First-principles data

Calculations on Ge-site P next to a vacant Si site in zinc-blende GeSi (ordered alloy, total magnetic moment 1 μB for q = 0 and 2 μB for q = -1) with r2SCAN (remark: the spin is unsure) yield a ΔQ (0/-1) of 3.06 amu^½ Å and a maximum displacement of any atom between the q = 0 and q = -1 geometries of 0.19 Å. Calculations on an N atom (bonded to 5 Ti at 2.07 to 2.20 Å; 3.1 Å from the defect's centre; in the electrode's outer plane) at N on O's site (1.9 Å into the amorphous Al2O3 from the electrode's outer plane) in a stack of amorphous Al2O3 capacitor with TiN(001) electrodes and 5.2 excess O atoms per nm² with PBEsol ΔSCF on r2SCAN geometries (remark: atoms' shifts narrowly missed their lab check; one small model of the interface; the stack has a lower, rebuilt form) yield a N 1s CEBE (zero at EF, scale calibrated to one measured line) of 396.65 eV, a N 1s CLS vs. the average BE in the defect-free electrode interior of -0.85 eV, an initial-state component of the N 1s binding-energy shift, referenced to the average peak position inside the electrode in the defect-free structure of -0.77 eV and a screening term of ΔBE(N 1s) vs. avg. BE inside the electrode without the defect of -0.08 eV. With r2SCAN+rVV10//rev-vdW-DF2, we obtain for the overall NiSi(s) deposition reaction from Ni(PF3)4(g), SiCl4(g) and 2 H2(g), releasing 4 PF3(g) and 4 HCl(g) (remark: this method missed its lab check, putting depositions too far uphill) a ΔG at 200 °C with each gas at 1 bar of 1.47 eV, a ΔG at 300 °C with each gas at 1 bar of 0.82 eV and a ΔG at 400 °C with each gas at 1 bar of 0.19 eV. With PBEsol ΔSCF on r2SCAN+rVV10 geometries, we obtain for a C atom (bonded to N and 3 C) of intact adsorbed Ta(NtBu)(NEt2)3 on amorphous Al2O3 with a surface OH density of 7.2 nm⁻² (0.45 nm⁻² coverage) (remark: its lab check passed, but had no case like this; one small patch, and a learned potential made the glass; the surface is metastable, as it has a lower form; at best metastable, as a reacted form is lower) an EB(C 1s) (adsorbate-free surface E_vac = 0, calibrated to one experimental line) of 290.39 eV. Calculations on a C atom (in C2H6N; bonded to 3 H and N; one of 2 alike) of the adsorbed product of the step Ta(NMe2)5 → Ta(NMe2)4* + NMe2* on bare Ge(100), with buckled dimers (p(2×2)) (coverage 0.78 per nm²) with PBEsol ΔSCF on r2SCAN+rVV10 geometries (remark: its lab check passed, but had no case like this; the product may have lower forms) yield an EB(C 1s) (adsorbate-free surface E_vac = 0, calibrated to one experimental line) of 290.27 eV. Calculations on an O atom (of a hydroxyl; neighbours Zn at 2.03 Å (which has 3 O), Zn at 2.10 Å (3 O), Zn at 2.10 Å (4 O); H at 1.010 Å; 1.01 Å from the defect) at interstitial H (charge -1; as a hydroxyl; nearest metals Zn at 2.5 Å, Ga at 2.7 Å, Zn at 2.7 Å, In at 2.9 Å and In at 2.9 Å) in a-In–Ga–Zn–O with cation ratio In:Ga:Zn = 2:1:3 with r2SCAN ΔSCF (remark: a learned potential made the glass; it may ionize in a larger cell; metals trap two of the electrons, and in HSE06 such forms are almost never as stable as charge +1; includes a lasting rearrangement of the glass; without the cell's charged background, about 0.2 eV higher per unit of positive charge) yield an EB(O 1s) − ⟨EB(O 1s, defect-free film)⟩ of 0.61 eV. With RPBE ΔSCF on r2SCAN+rVV10 geometries, we obtain for an O atom (in CO; bonded to C, and to 2 W of the surface) of reacted COS (split into CO (on W) and S (on W)) on pristine W(110) (0.88 nm⁻² coverage) (remark: its lab check passed, but had no case like this; other products may be lower) a binding energy of the O 1s photoemission line (zero at the Fermi level, calibrated using one measured line) of 531.73 eV. Calculations on migration of the B interstitial in N5Ta4 (#87) with RPBE on rescaled r2SCAN geometries (remark: not checked against measurements; the barrier for three-dimensional diffusion is at rougher settings; one hop wasn't confirmed by a DFT saddle, so a barrier may be higher; a lower path may have been missed) yield a migration energy for three-dimensional diffusion excluding zero-point energy of 3.17 eV and a ZPE-corrected 3D migration barrier (ZPE from r2SCAN) of 3.14 eV. With r2SCAN+rVV10 on rescaled r2SCAN geometries, we obtain for the bound O–vacancy pair, with the vacancy on the N site, in N3Nb4 (#139) (lowest-energy N site, O coordinated by 6 Nb, vacancy formation energy included, O referenced to O2 gas and N to the pure element) (remark: not checked against measurements) a solution energy without ZPE correction of -1.29 eV and an E_sol incl. r2SCAN ZPE of -1.27 eV. Calculations on a Zn atom (with a share of the trapped electrons; neighbours O at 1.98, 2.01 and 2.03 Å; nearest metal In at 2.61 Å; 2.52 Å from the defect) at interstitial H (charge -1; as a hydroxyl; nearest metals Zn at 2.3 Å, In at 2.5 Å, Zn at 2.5 Å, Zn at 2.7 Å and In at 3.0 Å) in amorphous In-Zn oxide (In:Zn = 1:1) with HSE06 ΔSCF on r2SCAN geometries (remark: not checked against measurements; a learned potential made the glass; it may ionize in a larger cell; metals trap two of the electrons, and in HSE06 such forms are almost never as stable as charge +1; includes a lasting rearrangement of the glass; without the cell's charged background, about 0.2 eV higher per unit of positive charge) yield an EB(Zn 2p) − ⟨EB(Zn 2p, defect-free film)⟩ of -0.34 eV. Calculations on an In atom (bonded to 6 O; 3.81 Å from the defect) at an O vacancy (charge 0; the missing O was bonded to 2 In and 1 Ga; nearest metals Ga at 1.6 Å, In at 1.9 Å, In at 2.6 Å, Ga at 3.1 Å and In at 3.6 Å) in amorphous indium-gallium oxide (2:1 In:Ga) with r2SCAN (remark: not checked against measurements; a learned potential made the glass; with the core hole its sign may differ) yield an initial-state In 1s core-level binding energy shift relative to the In average in the defect-free film of 0.32 eV and an initial-state In 1s core-level binding energy shift relative to the same atom in the defect-free structure of 0.06 eV. With ωB97M-V/SMD//B3LYP-D4, we obtain for the aqueous cleavage of the Si-Si bond of SiH(OSiH3)2-SiH3 (a cluster model of silicon's native oxide) by HF with H3O⁺ (3 further explicit waters, etchant at 1 mol/L, its parts already together, associative path) (remark: this method missed its lab check; the change with temperature is unreliable) an overall free-energy barrier ΔG‡ (80 °C, largest climb from the reactants or any earlier minimum) of 126.7 kJ mol⁻¹ and a lg(k/s⁻¹) per bond from Eyring theory at 80 °C and c(preassociated etchant) = 1 mol/L of -5.9. With collision-limit rate theory on ωB97M-V//ωB97X-D3(BJ), we obtain for the gas-phase ligand exchange CoCl2 + AlH(CH3)2 → CoHCl + Al(CH3)2Cl (remark: not checked against measurements; no saddle was found, and the real rate may be far lower; one step's saddle wasn't found in DFT; the pair may be trapped as a complex) a log10 of an upper limit on the rate constant (cm³ molecule⁻¹ s⁻¹) at 100 °C in the high-pressure limit of -9.5, a log10 of an upper limit on the rate constant (cm³ molecule⁻¹ s⁻¹) at 200 °C in the high-pressure limit of -9.4, a log10 of an upper limit on the rate constant (cm³ molecule⁻¹ s⁻¹) at 300 °C in the high-pressure limit of -9.4 and a log10 of an upper limit on the rate constant (cm³ molecule⁻¹ s⁻¹) at 400 °C in the high-pressure limit of -9.3. Calculations on an ordered monolayer of the phosphonic acid C12H27O3P (R-PO(OH)2 → RPO3* + H2, R = dodecyl) on pristine Al(111) (grafting density 4.84 molecules/nm², 1 per simulation cell) with BEEF-vdW on rev-vdW-DF2 geometries (remark: not checked against measurements) yield a bare-substrate work function of 4.32 eV. Calculations on decomposition of adsorbed SiICH2CHCH2 to adsorbed CH2CHCH2 and adsorbed SiI on Co/Si-terminated CoSi2(110) with harmonic transition-state theory on rev-vdW-DF2 (remark: this method missed its lab check on barriers; the surface itself rearranges) yield a 200 °C forward rate constant, log10(k/s⁻¹) of 3.2, a 300 °C forward rate constant, log10(k/s⁻¹) of 4.9 and a 400 °C forward rate constant, log10(k/s⁻¹) of 6.2. Calculations on an O atom (bonded to 2 Ga and 2 Zn; 3.52 Å from the defect) at interstitial H (charge -1; as a hydroxyl; nearest metals Ga at 2.3 Å, Ga at 2.4 Å, Ga at 2.6 Å, Zn at 2.7 Å and Ga at 3.1 Å) in amorphous Ga-Zn oxide (Ga:Zn = 5:1) with r2SCAN (remark: not checked against measurements; a learned potential made the glass; metals trap two of the electrons; without the cell's charged background, about 0.2 eV higher per unit of positive charge; with the core hole its sign may differ) yield an initial-state O 1s core-level binding energy shift relative to the O average in the defect-free film of 0.36 eV and an initial-state O 1s core-level binding energy shift relative to the same atom in the defect-free structure of -0.09 eV. Calculations on a Co interstitial defect in monoclinic arsenic triselenide with r2SCAN+rVV10 (remark: this charge state isn't settled) yield a QTAIM charge of the Co atom with the defect in the +2 charge state of 0.65 e. Calculations on Ga–P bond cleavage in Ga(OH)2(H2O)-PH2 (a cluster model of GaP) by H3PO4 in aqueous solution (with 1 additional explicit H₂O, etchant 1 mol/L, path beginning with the incoming ligand binding to the metal) with LC-ωPBE-D3(BJ)/SMD//B3LYP-D4 (remark: this method missed its lab check; in ωB97M-V/SMD it lies below a neighboring minimum, so is no barrier from that side; includes the metal's uptake of water; the metal may hold too few waters) yield a Gibbs free energy of TS3 (Ga-P bond cleavage) relative to the separated reactants at 25 °C of -31.7 kJ mol⁻¹. With r2SCAN+rVV10 on rev-vdW-DF2 geometries, we obtain for an ordered monolayer of the phosphonic acid C11H26NO3P (R-PO(OH)2 → RPO3H* + H*, R = 11-aminoundecyl, H* on a surface anion) on bare rutile TiO2(110) (remark: this kind of calculation missed its lab check; sensitive to the slab's thickness; at one density or more, not every molecule is bonded to the surface; at one density or more, protons moved, so the layer isn't quite the equation's product) an energetically most favorable coverage on a per-molecule basis (out of 2.61, 3.49 and 5.23) of 2.61 molecules/nm². Calculations on the reaction OH* + H2S → SH* + H2O (surface group's replacement) on amorphous InGaZnO4 surface with 6.9 OH groups per square nanometer (in-plane supercell area of 1.16 nm²) with HSE06-D3(BJ)//r2SCAN+rVV10 (remark: not checked against measurements; one patch of a glass that a learned potential made) yield a ΔE_ads of the pre-reaction complex (negative when bound) of -0.63 eV and a net energy change from isolated reactants to isolated products at the most favorable site examined of -0.61 eV. With PBEsol on HSE06 geometries, we obtain for O-site F next to O-site S in α-quartz silica (charge 0, spin 1/2, about C1 symmetry, nucleus: Si with 2 O at 1.62 to 1.64 Å and 1 S at 2.11 Å, with the most spin) (remark: this charge is never the stable one) a spin density integrated over the atom's Voronoi cell of 0.562 electrons. Calculations on an O atom (bonded to N of the surface) of reacted O2 (split into O (on Si) and H2NO (with NH2 from the slab, with no bond to the surface)) on β-Si3N4(10-10) (4.5 NH2/nm², 4.5 NH/nm²) (0.76 nm⁻² coverage) with r2SCAN+rVV10 (remark: other products may be lower) yield an adsorbate–substrate bond distance d(O–N) of 1.24 Å and a vertical distance above the highest heavy atom of the adsorbate-free surface of 0.5 Å. Calculations on a Zn atom (bonded to 4 O; 2.83 Å from the defect) at an O vacancy holding one H (charge +1; as H on metal; the missing O was bonded to 2 In and 1 Zn; nearest metals Zn at 2.0 Å, In at 2.1 Å, In at 2.5 Å, Zn at 2.8 Å and Zn at 3.2 Å) in amorphous In-Zn oxide (In:Zn = 1:5) with LAK on r2SCAN geometries (remark: such values missed their lab check; a learned potential made the glass) yield a ⁶⁷Zn NMR quadrupolar coupling parameter C_Q of 15.1 MHz. With HSE06, we obtain for interstitial O near the interface of HfO2/SiO2 on Si(001) (0.6 Å into the Si from interface 1, the upper (001) face of Si against SiO2, bonded to 2 Si at charge 0, bonded to 2 Si at charge -2) (remark: one site in one model; its rebonding leaves an atom further out short of a bond; its depth differs with its charge; this method missed its lab check) an isotropic hyperfine coupling constant A_iso of the 29Si nucleus with the most spin density, charge state -1 of -260.7 MHz.